First-principles data

1. orthorhombic NiP (nickel monophosphide) (Cmc2$_1$, No. 36), (100) face, spin-paired calculation: r²SCAN surface energy γ 0.9 J/m²
2. triclinic K$_3$MgHf$_2$Ti$_2$Te$_{10}$ (P$\bar{1}$, No. 2), ($\bar{1}$12) face: r²SCAN surface energy γ 0.2 J/m²